{"compound": "bare monoclinic HfO2(-111)", "system": "N atom (bonded to 2 C and Zr) of intact adsorbed ZrCp(NMe2)3, coverage 0.76 per nm²", "method": "r²SCAN ΔSCF on r²SCAN+rVV10 geometries", "remark": "its lab check passed, but had no case like this", "binding energy Eb of the nitrogen 1s level with respect to the vacuum level of the surface without adsorbates (calibrated to one measured line) [eV]": 402.49}
{"compound": "hydroxyl-covered anatase TiO2(001) with a terminal OH density of 4.7 × 10¹⁴ cm⁻²", "system": "N atom (in C12H30N3Ti; bonded to 2 C and Ti; one of 3 alike) of the adsorbed product of the step O-H* + Ti(NEt2)4 → O-Ti(NEt2)3* + HNEt2, coverage 0.78 per nm²", "method": "r²SCAN ΔSCF on r²SCAN+rVV10 geometries", "remark": "its lab check passed, but had no case like this; the real surface's full reconstruction is left out; the product may have lower forms", "binding energy Eb of the nitrogen 1s level with respect to the vacuum level of the surface without adsorbates (calibrated to one measured line) [eV]": 402.65}
{"compound": "(101) surface of α-cristobalite SiO2 with a single-silanol density of 4.9 nm⁻²", "system": "N atom (in C10H24N3O3W; bonded to C and W; one of 2 alike) of the adsorbed product of the step O-W(NtBu)2(NMe2)* + O3 → O-W(NtBu)2(NMeCH2-OOOH)* (earlier: W(NtBu)2(NMe2)2 binds at O-H and loses NMe2 as HNMe2), coverage 0.61 per nm²", "method": "HSE06 ΔSCF on r²SCAN+rVV10 geometries", "remark": "its lab check passed, but had no case like this; the product may have lower forms", "binding energy Eb of the nitrogen 1s level with respect to the vacuum level of the surface without adsorbates (calibrated to one measured line) [eV]": 402.98}
{"compound": "bare Cu(111)", "system": "N atom (bonded to 2 C and Si) of intact adsorbed SiH2(NEt2)2, coverage 0.67 per nm²", "method": "RPBE ΔSCF on r²SCAN+rVV10 geometries", "remark": "its lab check passed, but had no case like this", "N 1s binding energy (referenced to the Fermi level, calibrated to one measured line) [eV]": 398.33}
{"compound": "bare TiN(100)", "system": "N atom (in C4H10N; bonded to 2 C, and to Ti of the surface) of the adsorbed product of the step SiH2(NEt2)2 → SiH2(NEt2)* + NEt2*, coverage 0.86 per nm²", "method": "PBEsol ΔSCF on r²SCAN+rVV10 geometries", "remark": "its lab check passed, but had no case like this; the program warned about the relaxation's electronic state; the product may have lower forms; the hole is probably overscreened in this small cell", "N 1s binding energy (referenced to the Fermi level, calibrated to one measured line) [eV]": 397.91, "N 1s core-level shift with respect to the substrate line [eV]": 0.48}
{"compound": "clean Si(100)-p(2×2) with buckled dimers", "system": "N atom (in C4H10N; bonded to 2 C, and to Si of the surface) of reacted Ta(NtBu)(NEt2)3 (split into C12H29N3Ta (on Si) and C4H10N (on Si)), coverage 0.42 per nm²", "method": "PBEsol ΔSCF on r²SCAN+rVV10 geometries", "remark": "its lab check passed, but had no case like this; other products may be lower", "binding energy Eb of the nitrogen 1s level with respect to the vacuum level of the surface without adsorbates (calibrated to one measured line) [eV]": 402.83}
{"compound": "TaN(001)/a-HfO2/TaN(001) (+4.8 O/nm²)", "system": "added N atom (bonded to 1 Ta at 1.85 Å and 2 Hf at 2.14 to 2.19 Å; 2.1 Å into the amorphous HfO2 from the electrode's outer plane) at N on O's site (2.1 Å into the amorphous HfO2 from the electrode's outer plane) in a stack", "method": "PBEsol ΔSCF on r²SCAN geometries", "remark": "atoms' shifts narrowly missed their lab check; one small model of the interface; the stack has a lower, rebuilt form; includes a wider rearrangement of the stack", "N 1s BE (vs. EF, calibrated to one measured line) [eV]": 396.50, "shift in the nitrogen 1s binding energy from its average in the interior of the electrode in the structure without the defect [eV]": -1.80, "nitrogen 1s chemical shift excluding final-state screening, referred to the average photoemission line inside the electrode when the defect is not present [eV]": -1.95, "final-state shift ΔE_final(N 1s) from the defect-free electrode-interior average [eV]": 0.15}
{"compound": "amorphous Ta2O5 surface at a coverage of 4.7 OH per nm²", "system": "N atom (in C6H16HfN2; bonded to 2 C and Hf; one of 2 alike) of the adsorbed product of the step O-H* + O-Hf(NEtMe)3* → (O)2Hf(NEtMe)2* + HNEtMe (earlier: Hf(NEtMe)4 binds at O-H and loses NEtMe as HNEtMe), coverage 0.79 per nm²", "method": "HSE06 ΔSCF on r²SCAN+rVV10 geometries", "remark": "its lab check passed, but had no case like this; one small patch, and a learned potential made the glass; the surface is metastable, as it has a lower form; the product may have lower forms", "binding energy Eb of the nitrogen 1s level with respect to the vacuum level of the surface without adsorbates (calibrated to one measured line) [eV]": 402.46}